AlN (aluminum nitride), Ti–Zr defect pair (Ti_Al–Zr_Al), charge -2, atom: N with 2 Al at 1.78 Å, 1 Zr at 2.09 Å and 1 Ti at 2.10 Å, 2.1 Å from the defect by r²SCAN -> N Bader charge q (ground state) -2.13 e, change in N Bader charge relative to the perfect crystal 0.27 e
additional N atom in a-W36Si14N50, in one cell, at the most stable site, with nearby atoms Si 1.77, W 2.09, W 2.29, W 2.32 Å away by r²SCAN (remark: a learned potential made the glass) -> N net atomic charge (Bader partitioning) -1.74 e, estimated nitrogen partial volume v_N -0.2 Å3, maximum atomic displacement in the host (occurring for Si) 1.11 Å
GaN (gallium nitride), Cd–Sc defect pair (Cd_Ga–Sc_Ga), charge -1, atom: N with 2 Ga at 1.88 to 1.89 Å, 1 Sc at 2.01 Å and 1 Cd at 2.18 Å, 2.0 Å from the defect by r²SCAN -> N Bader charge q (ground state) -1.62 e, change in N Bader charge relative to the perfect crystal -0.01 e
clean Si(100)-p(2×2) surface with asymmetric dimers, N atom (in C8H21N2Si; bonded to H, C and Si, and to Si of the surface) of reacted SiH2(NHtBu)2 (split into C8H21N2Si (on Si) and H (on Si)), 0.42 nm⁻² coverage by r2SCAN on r2SCAN+rVV10 geometries (remark: other products may be lower) -> ground-state QTAIM charge of N -1.66 e, N Bader charge (core-hole state, incl. hole charge) -1.47 e, core-hole-induced increase in the adsorbate's Bader electron count (overestimates CT) 0.47